First-principles data

formula & case & functional & remark & result \\
\hline
Ta–O bond cleavage in TaO(OH)$_{2}$-OTaO(OH)$_{2}$ (a cluster model of Ta$_{2}$O$_{5}$) by NH$_{3}$ in aqueous solution & 3 further explicit waters, etchant at 1 mol/L, a path on which the metal first binds the new group & ωB97M-V/SMD//B3LYP-D4 & this method missed its lab check; the metal has fewer neighbors than in many solids, so may react far more easily than its film; the metal may hold too few waters; ωB97M-V's barriers on metals are below measured ones; forms with a further bridge, which can be much lower, were left out & Gibbs energy barrier at 25 °C (largest rise from the reactants or any minimum reached first, even off the path) 68.3 kJ/mol; log10 of the Eyring rate per bond in s⁻¹ (25 °C, 1 mol/L of etchant) 0.8 \\
SF6 adsorbed on bare hexagonal La2O3(0001) & coverage 0.83 per nm², intact & rev-vdW-DF2//r2SCAN+rVV10 & not checked against measurements; at best metastable, as a reacted form is lower in r2SCAN+rVV10 & adsorption energy (negative if bound) -0.21 eV \\
cubic diamond (C) & $\mathrm{Be_{C}}$–$\mathrm{Mg_{C}}$ center, charge +1, spin 1/2, about Cs symmetry, nucleus: C with 3 C at 1.47 to 1.51 Å and 1 Mg at 2.06 Å, 2.84 Å from the atom with the most spin & DD-PBE0 on HSE06 geometries & - & isotropic ¹³C hyperfine coupling a -3.65 MHz; axial ¹³C hyperfine coupling b (A∥ = a + 2b) -11.0 MHz; net spin on the atom (in its Voronoi cell) -0.098 electrons \\
amorphous In-Ga-Zn oxide (In:Ga:Zn = 4:1:1) & O atom (bonded to 2 In and 2 Ga; 3.21 Å from the defect) at an O vacancy holding one H (charge +1; as H on metal; the missing O was bonded to 4 In; nearest metals In at 2.1 Å, In at 2.3 Å, In at 2.5 Å, In at 2.6 Å and Ga at 3.3 Å) & r2SCAN & such values missed their lab check; a learned potential made the glass & quadrupole coupling C_Q of ¹⁷O 4.59 MHz; field-gradient asymmetry η 0.53 \\
cubic Y$_{2}$O$_{3}$ & $\mathrm{F_{O}}$–$\mathrm{Zr_{Y}}$ center, charge -1, spin 1/2, on the Y site with 6 O at a mean 2.28 Å, about C1 symmetry, nucleus: Y with 6 O at 2.23 to 2.36 Å, 3.76 Å from the atom with the most spin & PBEsol on HSE06 geometries & - & net spin on the atom (in its Voronoi cell) 0.111 electrons \\
isolated In adatom on single-layer WSe$_{2}$ & - & r2SCAN+rVV10 & - & distance to the nearest Se atom (at its lowest site) 2.97 Å; height above the clean surface's outermost atom (at its lowest site) 2.44 Å; Bader charge (at its lowest site) 0.44 e; magnitude of its Hirshfeld spin moment (at its lowest site) 0.33 μB \\
lone Sn adatom on stepped Au(111) at the B step (triangular microfacet) & - & transition-state theory on r2SCAN+rVV10 & this method missed its lab check on barriers; the prefactor is assumed, and may be tenfold off; only a scale, as the barrier is under 3 kT & rate per path of descending the step by exchange (100 °C) 1.4e+11 s⁻¹; rate per path of descending the step by exchange (250 °C) 3e+11 s⁻¹; rate per path of descending the step by exchange (400 °C) 4.4e+11 s⁻¹ \\
hydroxylated anatase TiO$_{2}$(001) surface (4.7 terminal OH/nm²) & Ti atom (in C8H20N2Ti; bonded to 2 N, and to 2 O of the surface) of the adsorbed product of the step O-H* + O-Ti(NEt2)3* → (O)2Ti(NEt2)2* + HNEt2 (earlier: Ti(NEt2)4 binds at O-H and loses NEt2 as HNEt2), coverage 0.78 per nm² & r2SCAN+rVV10 & the real surface's full reconstruction is left out; the product may have lower forms & shortest bond length Ti-N 1.88 Å; longest bond length Ti-N 1.96 Å; bond length Ti-O (to the surface) 1.81 Å; height above the adsorbate-free surface's top heavy atom 1.1 Å \\
first transition state in the aqueous cleavage of the Ge-O bond of Ge(OH)3-OSiH3 (a cluster model of SiGe's oxide) by HF2⁻ & 1 further explicit water, etchant at 1 mol/L, associative path; at this point: Ge-F forms & ωB97M-V/SMD//B3LYP-D4 & - & Ge-O Wiberg bond order (bond to the leaving group) 0.67; intrinsic atomic orbital charge on the central Ge 1.75 e; intrinsic atomic orbital charge on the leaving O -1.00 e; Ge-F Wiberg bond order (forming bond) 0.17 \\
metal-insulator-metal stack of monoclinic (010) HfO$_{2}$ with (001) TiN electrodes and an additional oxygen dose of 7.5 × 10¹⁴ atoms/cm² & Hf atom (bonded to 6 O at 2.06 to 2.19 Å; 2.5 Å from the defect's centre; 3.0 Å into the monoclinic HfO2(010) from the electrode's outer plane) at C on O's site (1.0 Å outside the electrode's outer plane) in a stack & PBEsol ΔSCF on r2SCAN geometries & atoms' shifts narrowly missed their lab check; one small model of the interface; includes a wider rearrangement of the stack; atoms move off their sites; the oxide's binding energies are probably too high & difference of the Hf 4f binding energy from that of gaseous HfF4 (the solid's counted from the Fermi level, and the gas's from the vacuum level) -8.89 eV \\
gas-phase dissociation MoOCl(NEtMe) → MoO(NEtMe) + Cl & - & CCSD(T)//ωB97X-D3(BJ) & not checked against measurements; some of this molecule's thresholds have a large triples correction; a ground state's spin is unsure & bond dissociation energy at 0 K 4.41 eV \\
second saddle point on the path by which water, aided by H$_{3}$PO$_{4}$, cleaves the Ge–Si bond of the SiGe model compound GeH(SiH$_{3}$)(OH)-SiH$_{3}$ in aqueous solution & 3 further explicit waters, etchant at 1 mol/L, direct path with no adduct; at this point: H transfer & B3LYP-D4/C-PCM & - & Ge-Si distance (bond to the leaving group) 4.184 Å; magnitude of the imaginary frequency 461 cm-1 \\